DFT results

1. O vacancy with extra NH, near the a-Al₂O₃/a-InGaZnO₄ interface, 0.4 Å deep in a-Al₂O₃, measured from interface 2: r2SCAN (remark: one site in one model; the passivant doesn't stay bonded at the defect; not checked against measurements) E_bind (>0 = bound) relative to free NH•, charge +1 before and after 4.26 eV
2. NH-decorated oxygen vacancy close to the a-SiO₂/a-InGaZnO₄ interface in model 2, 1.2 Å deep in a-InGaZnO₄, measured from interface 1: HSE06 (remark: one site in one model; the defect moves or rebonds away from this site; a nearby site is lower; a lower structure may be missing; not checked against measurements) Eb vs. free NH radical (EF = E_VBM of a-InGaZnO₄, positive if bound) -0.07 eV, BE vs. free NH radical (mid-gap EF in a-InGaZnO₄, positive = bound) 2.09 eV, energy released on capture of a gas-phase NH radical (EF = E_VBM + Eg in amorphous InGaZnO₄) 4.72 eV
3. an O vacancy with added NH near the interface of amorphous HfO2 on amorphous InGaZn4O7, 0.2 Å into the amorphous HfO2 from interface 1: HISS (remark: one site in one model; the defect moves or rebonds away from this site; a lower structure may be missing; includes a wider rearrangement of the stack; not checked against measurements) E_bind (>0 = bound) relative to free NH•, charge +2 before and after 0.70 eV
4. O vacancy with extra NH, near the a-HfO₂/a-InGa₃Zn₂O₈ interface, 0.7 Å deep in a-InGa₃Zn₂O₈, measured from interface 1: HISS (remark: one site in one model; a nearby site is lower; a lower state of another sort isn't counted; a lower structure may be missing; includes a wider rearrangement of the stack; not checked against measurements) E_bind (>0 = bound) relative to free NH•, charge +2 before and after 1.70 eV
5. O vacancy with extra NH, near the a-HfO₂/a-In₂O₃ interface, 0.0 Å deep in a-HfO₂, measured from interface 1: HSE06 (remark: one site in one model; a lower structure may be missing; not checked against measurements) energy released on capture of a gas-phase NH radical (EF = E_VBM + Eg in amorphous In₂O₃) 3.08 eV